gas-phase negative ion formation via e⁻ + HOF → OF⁻ + H / r2SCAN-D4//ωB97X-D3(BJ) (remark: not checked against measurements) / thermochemical threshold at 0 K: 1.97 eV
bixbyite In2O3 [Ia-3], Zn migration by the vacancy mechanism, path: the lowest for long-range travel, on In's site, paired with a vacancy of In, charge -4 / GGA-PBEsol (remark: the pair may not be bound; not checked against measurements) / barrier height for migration: 1.86 eV
tetragonal perovskite TiBaO3, As replacing O, substitution at the 1b Wyckoff site, 2-fold coordinated by titanium, mean distance 2.05 Å, chemical potentials set to those of the pure elements / r2SCAN with HSE06 band edges (remark: the perfect host is probably unstable at 0 K; not checked against measurements) / formation energy (E_F = E_g/2): 6.38 eV / thermodynamically stable charge state at E_F = E_VBM + E_g/2: 3 e
CH2CCH2 adsorbed on Si-terminated NiSi2(111) / RPBE//rev-vdW-DF2 (remark: the same calculation in rev-vdW-DF2 missed its lab check) / E_ad (negative = bound): -1.17 eV / formation energy (reference species: CH4(g), H2(g)): 3.67 eV